First-principles data

According to PBEsol ΔSCF on r2SCAN+rVV10 geometries, a surface Hf atom (bonded to 5 O and F, and to C of the adsorbate; 3.3 Å below the adsorbate-free surface's top heavy atom) beside intact adsorbed AlEt3 on a-HfO2 with F coverage of 6.7 nm⁻² (adsorbed at a surface density of 0.84 × 10¹⁴ per cm²) (remark: its lab check passed, but had no case like this; one small patch, and a learned potential made the glass; the surface is metastable, as it has a lower form; its calibration, in a metal, may not carry over; less sure for a transition metal in a compound) has a Hf 4f7/2 BE (vs. E_vac of the adsorbate-free surface, one-point calibration to experiment) of 22.18 eV.